DFT results

When 15R-SiC in #160 (+1.6% uniaxial deformation along [11̄00]) is calculated with mBJ, the hole effective mass mh* harmonically averaged over directions is 0.697 m₀. Measurements on SiC (6H, P63mc) find a hole mass of 1 m_e (p-type, Hall measurements).